{"compound": "UTcC2", "space_group": "Pnma", "system": "(001) surface, 16.4 Å film", "method": "r2SCAN+D3(BJ)", "surface energy per unit area [J m-2]": 3.1}